Within HSE, Lu substituting for Ba in cubic BaFeO3 [Pm-3m] (1 in 8) (remark: doubtful: it includes the strain energy of another functional's geometry) is found to have a substitution energy E_sub of -2.60 eV.
La(Ca) in CaAgTaS4 [Cmcm] (1 in 4) was studied in HSE (remark: doubtful: it includes the strain energy of another functional's geometry), where its substitution energy E_sub equals 0.39 eV.
As(S) in Sc2CS [P6_3/mmc] (1 in 8) was studied in r2SCAN+SOC, where its substitution energy E_sub equals 2.89 eV.
Ca(Y) (12-fold site) in Y2Pt5Si2 [P4/mmm] (1 in 8) was studied in HSE (remark: doubtful: it includes the strain energy of another functional's geometry), where its substitution energy E_sub equals 1.43 eV.
In(Si) (next to 1 Ge and 3 Si) in Si2GeSn [P2/m] (1 in 16) was studied in MACE-MPA-0 (machine-learned potential), where its substitution energy E_sub equals 0.17 eV.
Within DFT-LDA, Rh(Co) in Cr2Co [I4/mmm] (1 in 9) (remark: doubtful: it includes the strain energy of another functional's geometry) is found to have a substitution energy E_sub of 0.39 eV.
Within r2SCAN+SOC, Ge(C) in tetragonal YC2 [I4/mmm] (1 in 16) is found to have a substitution energy E_sub of 2.25 eV.
Cu(Mg) (10-fold site) in BaMg9Al3 [C2/m] (1 in 36) was studied in r2SCAN+SOC (remark: doubtful: it includes the strain energy of another functional's geometry), where its substitution energy E_sub equals -0.11 eV.
Within GGA-PBEsol, Ni(Al) in MgAl2O4 [Cmcm] (1 in 20) is found to have a substitution energy E_sub of 5.92 eV.
Within MACE-MPA-0 (machine-learned potential), Sb substituting for V in VIr3 [Pm-3m] (1 in 8) is found to have a substitution energy E_sub of 2.50 eV.
Within r²SCAN, Nb(V) in FrVN2 [Fd-3m] (1 in 8) is found to have a substitution energy E_sub of -0.26 eV.
Within GGA-PBEsol, Au(Zn) (next to 5 Ir, 1 Sr and 4 Zn) in SrIr5Zn7 [C2] (1 in 14) is found to have a substitution energy E_sub of 0.47 eV.
Within PET-OMat-S (machine-learned potential), Li(Cu) in Cu2Al3 [P-3m1] (1 in 12) is found to have a substitution energy E_sub of 0.52 eV.
Within PET-OMat-S (machine-learned potential), Mg substituting for Ti in Ruddlesden–Popper Sr3Ti2O7 [I4/mmm] (1 in 8) is found to have a substitution energy E_sub of 5.51 eV.
Within AM05, Fe(Ag) in L12 Pt3Ag (1 in 8) (remark: doubtful: it includes the strain energy of another functional's geometry) is found to have a substitution energy E_sub of -0.84 eV.
Sb substituting for P (8-fold site) in MgY2Rh4P3 [C222] (1 in 9) was studied in GGA-PBEsol (remark: doubtful: it relaxed to a cell whose proportions differ from the given one's by over 8%), where its substitution energy E_sub equals 0.44 eV.